DFT results

EAM (force field) gives Zr2Al [I4/mcm] (+1.5% uniaxial strain along [100]) an average volume per atom of 21 Å^3/atom.